Calculated properties

[hybrid DFT (HSE06)] wurtzite AlN in P63mc, B on Al's site next to Ga on Al's site, charge +1, spin 1/2, about C1 symmetry, nucleus: Al with 4 N at 1.87 to 1.90 Å, 1.9 Å from the atom with the most spin: e²qQ/h of ²⁷Al = 5.60 MHz, asymmetry of the EFG tensor = 0.02, net unpaired spin inside the atomic Voronoi polyhedron = 0.002 electrons, Ns↑ − Ns↓ in the atom's PAW sphere = -0.003 electrons, l = 1 component of the spin population in the atom's PAW sphere = -0.004 electrons, d-orbital spin population in the atom's PAW sphere = 0.004 electrons